Calculated properties

formula; space group; system; theory; remark; result
a-HfO2 slab with 6.7 surface OH per nm²; -; "reaction Hf(NEtMe)4 → HfC12H32N4(H)* (in which the surface's O-H bond parts, with what it took from the surface in brackets; Hf(NEtMe)4 = tetrakis(ethylmethylamido)hafnium) at a full inhibitor layer of aniline (bound by aniline + OH* → C6H6N* + H2O; 4.2 per nm²), less one molecule per cell,, 1.19 nm² periodic slab, gas held at 10 Pa"; transition-state theory on HSE06-D3(BJ)//r2SCAN+rVV10; "not checked against measurements; one patch of a glass that a learned potential made; with estimated vibrations"; log10 k_r (reverse reaction, k_r in s⁻¹) at 250 °C 10.4
interstitial hydrogen in amorphous indium zinc oxide (In:Zn = 1:5); -; q = -1, H bound to 3 Zn at 1.66/1.76/2.22 Å, closest H···O contact 2.39 Å; r2SCAN; "a learned potential made the glass; this method's wavenumbers just missed their lab check"; "ω_max of H (harmonic) 1575 cm-1; Bader charge of the hydrogen atom -0.46 e"
F-covered bixbyite In2O3(111) with 3.4 F atoms per nm²; -; reaction InH* + F* + H2(g) → InH2* + HF(g) at a top In atom (originally bonded to 3 O and 3 F), cell area 1.78 nm²; ωB97M-V//r2SCAN+rVV10; "not checked against measurements; a state may be metastable"; energy change on ligand uptake 1.61 eV
metathesis reaction BBr3 + SiH3N(CH3)2 → BBr2N(CH3)2 + SiH3Br in the gas phase; -; -; PBE0-D3(BJ)//ωB97X-D3(BJ); not checked against measurements; enthalpy of activation at 298 K (singlet pathway, from separated reactants) -41.6 kJ/mol
decomposition CH3O* → HCHO* + H* over MnP-structured RhSi (011), Si termination, axes b < a < c; -; -; RPBE//rev-vdW-DF2; not checked against measurements; energy change of the surface reaction, each species adsorbed on its own 0.81 eV
elementary step *CH3N → *CH3 + *N on the Si/Ti-terminated (131) facet of TiSi2 (C54 structure, a < b < c); -; -; RPBE//rev-vdW-DF2; -; activation energy from the adsorbed reactant 1.64 eV
Si3N4(0001) (β phase, NH2: 6.0 nm⁻², NH: 6.0 nm⁻²); -; "surface N atom (bonded to 2 H and Si, and to Hf of the adsorbate; donating an H bond to Cl, donating an H bond to N; level with the adsorbate-free surface's top heavy atom; one of 3 alike) beside the adsorbed product of the step N-HfCl3* + NH3 → N-HfCl2(NH2)* + HCl (earlier: HfCl4 binds at N-H and loses Cl as HCl), at a coverage of 0.67/nm²"; PBEsol ΔSCF on r2SCAN+rVV10 geometries; "its lab check passed, but had no case like this; the product may have lower forms"; "N 1s binding energy (referenced to the vacuum level of the adsorbate-free surface, calibrated to one measured line) 402.13 eV; binding energy offset of the nitrogen 1s photoemission peak from the substrate's own peak 1.58 eV"
gas-phase dissociative electron attachment e⁻ + Mg(vinyl)Cl → Mg(vinyl)⁻ + Cl; -; -; CCSD(T)//ωB97X-D3(BJ); not checked against measurements; 0 K thermochemical threshold energy 3.85 eV
neutral Sn–O bond hydrolysis in Sn(OH)3–OSn(OH)3 (SnO2 cluster model) in water; -; no further explicit waters, etchant at 1 mol/L, hydrolysis; ωB97M-V/C-PCM//B3LYP-D4; "this method missed its lab check; the metal has fewer neighbors than in many solids, so may react far more easily than its film; the metal may hold too few waters; ωB97M-V's barriers on metals are below measured ones; forms with a further bridge, which can be much lower, were left out"; "overall free-energy barrier ΔG‡ (25 °C, largest climb from the reactants or any earlier minimum) 45.9 kJ/mol; decadic logarithm of the Eyring–Polanyi rate per bond in s⁻¹ at 25 °C in neat water 4.8"
bare α-Al2O3(0001); -; Si atom (bonded to 2 H and 2 N, and to O of the surface) of intact adsorbed SiH2(NHtBu)2, coverage 0.73 per nm²; PBEsol ΔSCF on r2SCAN+rVV10 geometries; "its lab check passed, but had no case like this; partly dissociated, with a bond stretched by over 18%; a bond of the surface opens"; Si 2p3/2 binding energy (referenced to the vacuum level of the adsorbate-free surface, calibrated to one measured line) 106.53 eV
5-layer stack of WSe2 in AbA CaC AbA BaB AcA stacking; -; anion positions in capital letters, lowest atomic plane first; optB86b-vdW; not checked against measurements; "vacuum-aligned VBM (upper-side vacuum) -5.109 eV; CB edge position vs. top vacuum level -4.036 eV"
Cu; No. 225; substitutional Al-Mn pair (both on Cu sites), 108-site supercell, pair separation 2.65 Å, lattice-site separation 2.53 Å, 4 common host neighbors; r2SCAN; -; "d_min(Mn-Cu) 2.52 Å; displacement of Mn from the ideal lattice site 0.06 Å"
gas-phase dissociative ionization e⁻ + MoCp2Me2 → MoCpMe2⁺ + Cp + 2 e⁻; -; -; r2SCAN-D4//ωB97X-D3(BJ); "not checked against measurements; a ground state's spin is unsure"; 0 K thermochemical threshold energy 9.48 eV
gas-phase dissociative electron attachment e⁻ + OtBu → tBu⁻ + O; -; parent molecule: tert-butoxyl radical; CCSD(T)//ωB97X-D3(BJ); not checked against measurements; 0 K thermochemical threshold energy 3.91 eV
decomposition of surface-bound CCH2CHCCCH2CHC to surface-bound CCHCH2CCCHCHC and hydrogen adatom on Ir(111); -; -; harmonic transition-state theory on r2SCAN+rVV10//rev-vdW-DF2; the same calculation in rev-vdW-DF2 missed its lab check on barriers; "log10 k_f(200 °C) in s⁻¹ 4.1; log10 k_f(300 °C) in s⁻¹ 5.8; log10 k_f(400 °C) in s⁻¹ 6.9; log10(k_rev/s⁻¹) at 300 °C, per site at unit coverages 2.5"
organosilicate glass (SiCOH) with one methyl group to each Si (modelled as Si22C22O33H66); -; reaction Si-O + HF → Si-F + H-O of one molecule with one Si-O bond, at one 1.63 Å bond picked as typical, with the attacked Si bonded to 3 O and 1 C, and the leaving O to 2 Si at an angle of 133° to the bond, in the product; r2SCAN+rVV10; the glass is a bond-switching model; "interatomic distance from the attacked Si center to the leaving-group O 3.26 Å; internuclear distance r between the attacked silicon and the fluorine of the attacking molecule 1.60 Å; distance of the transferred hydrogen atom from the molecule's fluorine atom 2.97 Å; interatomic distance between the departing O and the migrating H 0.97 Å"